First-principles data

Task: estimate the r2SCAN+D3(BJ)-ATM result for Lu2SnSe in R-3m.
Answer: volume 25.2 Å³ per atom

Task: estimate the PBEsol+SOC result for CuBaSO6 in P312, #149.
Answer: magnetic moment 0.11 μB per atom

Q: What does mBEEF give for InTi3N in Pm-3m, #221 (+2.4% biaxial strain in the (111) plane)?
A: The volume is 14.7 Å³ per atom.

Task: estimate the PBEsol+DMFT result for Fe5SbAs3 in Imm2, #44 (+2.25% shear strain between [001] and [100]).
Answer: computed band gap 0.00 eV